Computed values

AM05 run on orthorhombic CuCoGeSi (space group Pmc2_1), ε_[010] = -2.4%, uniaxial finished: volume = 12.7 Å³/atom
LDA (VWN) run on IrTe2 (space group P-3m1) (remark: doubtful) finished: mean Fermi velocity = 5.873 10⁵ m/s
GGA-PBE run on trigonal In6AgNi3 (space group P3m1), (11-20) in-plane biaxial strain of -2.4% finished: density of states within about 0.2 eV of the Fermi level = 0.263 states/eV per atom
PBEsol+D3 run on orthorhombic GaIn2As3 (space group Imm2) finished: lowest optical phonon at the zone centre (negative if imaginary) = 49.21 cm⁻¹
GGA-PBEsol run on cubic Ru4LaCe (space group F-43m), at 16 gigapascals finished: volume = 16.4 Å³/atom
HSE06 run on TiSiO4 (space group Cmmm) finished: calculated smallest direct gap = 2.696 eV
PBE+U run on SrCuFeF6 (space group P-31c) finished: largest spin moment on one atom = 4.010 μB
GGA-PBEsol run on trigonal Y3Si2Cl (space group P-3m1) finished: volume = 23.5 Å³/atom
LAK run on orthorhombic Zr3CN2 (space group Immm) (remark: doubtful: it includes the strain energy of another functional's geometry) finished: energy of formation = -1.60 eV/atom
GGA-PBEsol run on tetragonal WHfO4 (space group P4/mmm), ε_[001] = -1.5%, uniaxial finished: mean transverse strain = 0.273 %
GGA-PBEsol run on rhombohedral Ru4GeSi3 (space group R3), ε_[0001] = +1.5%, uniaxial finished: energy relative to the unstrained cell = 2.985 meV/atom, uniaxial stress, positive in tension = 4.878 GPa
r²SCAN run on L12 FeNi3 (space group Pm-3m), +1% uniaxial strain along [001] (remark: doubtful) finished: mean Fermi velocity = 3.858 10⁵ m/s